| Compound | Space group | Case | Functional | Remark | Result |
|---|---|---|---|---|---|
| α-aluminum(III) oxide | R-3c | W at an interstitial site, charge +1, spin 1/2, about Ci symmetry, nucleus: O with 4 Al at 1.87 to 2.14 Å and 1 W at 2.15 Å, 2.15 Å from the atom with the most spin, mean of 2 alike | DD-PBE0 on HSE06 geometries | - | isotropic ¹⁷O hyperfine coupling a 0.22 MHz; axial ¹⁷O hyperfine coupling b (A∥ = a + 2b) -2.91 MHz; quadrupole coupling eQVzz/h of ¹⁷O 1.75 MHz; net spin on the atom (in its Voronoi cell) 0.022 electrons |
| non-crystalline InGaZnO4 | - | O atom (neighbours Ga at 1.80 Å (which has 4 O), Zn at 1.86 Å (4 O), Zn at 1.94 Å (4 O); 2.52 Å from the defect) at an O vacancy (charge +2; the missing O was bonded to 1 In, 1 Ga and 1 Zn; nearest metals In at 1.7 Å, Zn at 2.1 Å, Zn at 3.0 Å, Ga at 3.1 Å and Ga at 3.4 Å), broadening = 1 eV, energy calibrated to expt. ZnO peak | r2SCAN with half a core hole | such values missed their lab check; a learned potential made the glass; includes a lasting rearrangement of the glass | onset of the O K-edge absorption (where the cross-section reaches 0.25 Mb) 532.55 eV; centroid of the O K-edge absorption (over 528 to 548 eV) 539.09 eV; peak energy of the O K-edge absorption (1st of 2 peaks) 536.7 eV; peak energy of the O K-edge absorption (2nd of 2 peaks) 542.6 eV |
| elemental silicon | Fd-3m | Cu interstitial at the perfect screw dislocation, Burgers vector 1/2⟨110⟩, line along ⟨110⟩, core structure: glide set, reconstructed with a double period, one defect per 15.4 Å of line | HSE06 on r2SCAN geometries | not checked against measurements | most stable charge state (at the core, Fermi level at mid-gap) 1 e; most stable charge state (in the bulk, Fermi level at mid-gap) 1 e; transition level above the bulk valence band (+1/0, at the core) 0.77 eV; transition level above the bulk valence band (+1/0, in the bulk) 1.05 eV |
| amorphous SiO2 with 4.1 OH/nm² | - | reaction O-SiH2I* + H2O → O-SiH2(OH)* + HI (co-reactant's ligand exchange; following O-H* + SiH2I2 → O-SiH2I* + HI; the grafted Si is bonded to one O of the surface), 1.45 nm² supercell | HSE06-D3(BJ)//r2SCAN+rVV10 | r2SCAN+rVV10 missed its lab check on barriers; one patch of a glass that a learned potential made | activation barrier (from the adsorbed state) 0.68 eV; transition-state energy (relative to the separated reactants) 0.19 eV; reverse barrier (from the adsorbed products) 0.78 eV |